First-principles data

- RuNiGe2 (P4/mmm), +3% biaxial strain in the (001) plane: DFT (PBE) density of states within about 0.2 eV of the Fermi level 0.619 states/eV per atom, energy relative to the unstrained cell 13.90 meV/atom, mean in-plane stress, positive in tension 5.796 GPa
- D019 V$_{3}$Sn: PW91 density of states within about 0.2 eV of the Fermi level 1.318 states/eV per atom
- Ti$_{2}$SiGe (C2/m), +2.4% (001) biaxial strain: DFT (r2SCAN) density of states within about 0.2 eV of the Fermi level 0.518 states/eV per atom, mean in-plane stress, positive in tension 3.776 GPa
- MoVB$_{2}$ (I4$_{1}$md): DFT (PBEsol) density of states within about 0.2 eV of the Fermi level 0.436 states/eV per atom
- VOTe (Cmmm): DFT (r2SCAN) density of states within about 0.2 eV of the Fermi level 0.461 states/eV per atom, spin polarisation near the Fermi level 64.08 %, largest spin moment on one atom 1.855 μB
- VWS3Se (No. 156), biaxially strained by +1.6% in the (0001) plane, cell otherwise fixed: PBE+D3(BJ) density of states within about 0.2 eV of the Fermi level 0.241 states/eV per atom, spin polarisation near the Fermi level -41.29 %, largest spin moment on one atom 0.685 μB, energy relative to the unstrained cell 7.009 meV/atom, mean in-plane stress, positive in tension 3.838 GPa
- Ba$_{2}$TiPbO$_{6}$ (P4/mmm): DFT (PBE) (remark: doubtful) density of states within about 0.2 eV of the Fermi level 0.024 states/eV per atom
- TaMoS$_{2}$Te$_{2}$ (P3m1): DFT (r2SCAN) density of states within about 0.2 eV of the Fermi level 0.561 states/eV per atom